DFT results

1. TaW$_{3}$Se$_{5}$Te$_{3}$ (P3m1), V$_{\mathrm{Te}}^{0}$ defect (site 1 of 3), 48-atom cell: rev-vdW-DF2 (remark: doubtful: the cells may differ in a second way, such as a distortion that only some of them made, so their differences needn't come from the stated change) density of states within about 0.4 eV of the Fermi energy 0.313 states/eV per atom
2. TiTaAlC (P-6m2), Mn substituting for Ti, 1 in 8: PBEsol density of states within about 0.4 eV of the Fermi energy 0.369 states/eV per atom, spin polarization P close to the Fermi level -1.52 %, M$_{tot}$ per cell 1.224 μB, largest local spin magnetic moment μ$_{spin}$ 1.339 μB
3. Ti$_{5}$Ga$_{11}$ (P4mm), Cd$_{\mathrm{Ga}}$ defect (site 7 of 7), 9.09% Cd: rMS-RPBEl density of states within about 0.4 eV of the Fermi energy 0.411 states/eV per atom
4. MoMn$_{2}$B$_{4}$ (Immm), V$_{\mathrm{B}}^{0}$ defect (3-fold site), 35-atom cell: HISS density of states within about 0.4 eV of the Fermi energy 0.209 states/eV per atom, spin polarization P close to the Fermi level 15.62 %, M$_{tot}$ per cell 29.07 μB, largest local spin magnetic moment μ$_{spin}$ 3.292 μB
5. CaCo$_{6}$Sb$_{4}$ (P-6m2): r2SCAN density of states within about 0.4 eV of the Fermi energy 0.543 states/eV per atom, spin polarization P close to the Fermi level -26.77 %, largest local spin magnetic moment μ$_{spin}$ 1.351 μB
6. NbNi$_{2}$Sn (Fm-3m), V$_{\mathrm{Nb}}^{0}$ defect, 32-atom cell: HSE06 (remark: doubtful) density of states within about 0.4 eV of the Fermi energy 0.323 states/eV per atom
7. Hf$_{2}$Ge (I4/mcm), Sb$_{\mathrm{Ge}}$ defect, 1 in 8: SG4 density of states within about 0.4 eV of the Fermi energy 0.424 states/eV per atom
8. ordered Hf$_{0.5}$Zr$_{0.5}$As$_{0.5}$P$_{0.5}$ (P6$_{3}$mc), Cl$_{\mathrm{P}}$ defect, 1 in 8: r2SCAN+SOC density of states within about 0.4 eV of the Fermi energy 0.310 states/eV per atom